Within r²SCAN+rVV10, atomic F adsorbed on hydroxylated α-Al2O3(0001), with 15.3 bridging OH per nm² (coverage 0.73 per nm²) (remark: at best metastable, as a reacted form is lower in r2SCAN+rVV10) is found to have a shortest F(adsorbate)-O(surface) bond length of 2.05 Å and a shortest H-bond distance r(H···F), surface O-H donor of 1.81 Å.